{"formula": "hexagonal La₂O₃", "case": "oxygen divacancy (V_{O}–V_{O}), charge -3, spin 3/2, on the O site with 4 La at a mean 2.39 Å and the O site with 4 La at a mean 2.39 Å, about C2h symmetry, nucleus: La with 5 O at 2.40 to 2.90 Å, with the most spin, mean of 2 alike", "xc": "HSE06", "remark": "the ground state is unsure", "spin density integrated over the atom's Voronoi cell [electrons]": 0.548, "s-orbital spin population in the atom's PAW sphere [electrons]": 0.009, "p contribution to the site's PAW-sphere spin magnetisation [electrons]": 0.019, "integrated d spin density inside the atomic PAW sphere [electrons]": 0.182, "f-electron spin density integrated over the atomic PAW sphere [electrons]": 0.012}